RPBE on rescaled r2SCAN geometries run on cubic RuAl [Pm-3m], cleavage through a sheet of Al on Ru sites in the (110) plane, Al coverage 1.99 nm⁻², or 1 per 4 primitive cells of the plane, charge-neutral cell, cleaved across a 2.11 Å interplanar gap, both faces terminated by Ru and Al (remark: not checked against measurements; may be of another magnetic state) finished: change in relaxed work of separation per Al atom (bulk-to-surface segregation energy, negative if embrittling) = -0.95 eV, relative shift of the relaxed separation work from the pure-crystal value = -7.2 %, Griffith work of fracture after relaxation (both fracture surfaces together) = 3.83 J/m^2